crystal & space group & functional & net magnetic moment μ [μB/atom] \\
\hline
KGeH3 (potassium germyl) & Pnma & r²SCAN & 0.0 \\
Ca2NBr (calcium nitride bromide) & R-3m & HSE & 0.0 \\